DFT results

gas-phase EI fragmentation FeH(CO) + e⁻ → [Fe(CO)]⁺ + H + 2e⁻
functional: PBE0-D3(BJ)//ωB97X-D3(BJ)
remark: not checked against measurements
Eth (thermochemical, 0 K): 9.76 eV

non-crystalline In₂O₃, O atom (bonded to 4 In; 3.52 Å from the defect) at interstitial H (charge +1; as a hydroxyl; nearest metals In at 2.6 Å, In at 2.6 Å, In at 2.9 Å, In at 3.0 Å and In at 3.2 Å)
functional: HSE06 on r2SCAN geometries
remark: such values missed their lab check; a learned potential made the glass
C_Q (e²qQ/h) of ¹⁷O: 3.14 MHz